Calculated properties

Compound, Symmetry, Case, Method, Result
Hf3MoN4, Cmmm, -, PET-MAD-S 1.6 (machine-learned potential), incompressibility 245 GPa
Cu₂InGaO₄, P3̄m1, uniaxial strain ε = +1.5% along [0001], GGA-PBEsol, average transverse strain -0.568 %
TiMoSeS, P3m1, uniaxial strain ε = -1.5% along [112̄0], GGA-PBEsol, volume 15.1 Å³/atom
Li₂NiH₄, I4/mmm, -, GGA-PBEsol, mass density 2.275 g/cc; mean nearest-neighbour (NN) spacing 1.682 angstrom; cell length a 4.570 angstrom; c lattice constant 5.355 angstrom; average distance from the Ni site to its 4 nearest neighbors 1.515 angstrom